Computed values

When a free-standing 2D crystal of Zr2Sn2S4TeSe3 is calculated with WC (remark: doubtful), the work function Φ is 5.8 eV.
When the (11-20) surface plane of AgSbTe2 (space group R-3m, rhombohedral) (6.4 Å thick film) is calculated with GGA-PBEsol, the work function Φ is 4.6 eV.
When the (101) surface plane of Hf2Si (space group I4/mcm, tetragonal) (10.0 Å thick film) is calculated with GGA-PBE, the work function Φ is 3.4 eV.
We ran GGA-PBE on the (11-20) surface plane of TaNbC2 (space group P-6m2, hexagonal) (7.6 Å thick film) and found that its work function Φ is 3.8 eV.
When the (100) surface plane of TaWN2 (space group Imm2, orthorhombic) (5.8 Å thick film) is calculated with r²SCAN, the work function Φ is 4.6 eV.
When the (111) surface of Cu3Ni (space group Pm-3m) (8.2 Å film) is calculated with WC, the work function Φ is 5.0 eV.
We ran GGA-PBE on the (110) surface of B19 TiPd (space group Pmma) (9.6 Å film) and found that its work function Φ is 4.1 eV.
We ran GGA-PBEsol on the (110) surface of NbCoPb (space group F-43m) (8.5 Å film) and found that its work function Φ is 4.3 eV.
We ran GGA-PBEsol on the (110) surface plane of TiTaGe2Si2 (space group F222, orthorhombic) (6.3 Å thick film) and found that its work function Φ is 4.7 eV.
When the (10-10) surface plane of MgAg (space group R-3m, rhombohedral) (5.2 Å thick film) is calculated with GGA-PBEsol, the work function Φ is 4.0 eV.
We ran WC on the (001) surface plane of delta-TiN (12.6 Å thick film) and found that its work function Φ is 2.9 eV. In experiments on TiN (Fm-3m), the work function is 3.74 eV.
We ran GGA-PBE on the (11-20) surface plane of PdNiSi4 (space group R-3m, rhombohedral) (5.9 Å thick film) and found that its work function Φ is 4.9 eV.
When the (11-20) surface of CoPd (space group R-3m) (7.9 Å film) is calculated with GGA-PBEsol, the work function Φ is 4.7 eV.
When the (001) surface of ScBN2 (space group C2/m) (9.8 Å film) is calculated with GGA-PBE, the work function Φ is 4.3 eV.
We ran r²SCAN on the (100) surface plane of LaRuSi3 (space group I4mm, tetragonal) (8.5 Å thick film) and found that its work function Φ is 4.0 eV.
We ran PBE+D3(BJ) on a free-standing 2D crystal of TiS2 (space group P-3m1, trigonal) (3-layer) and found that its work function Φ is 5.8 eV.